We ran PET-OMat-S (machine-learned potential) on NaN3 (C2/m) and found that its ΔE relative to R-3m is -0.51 meV/atom.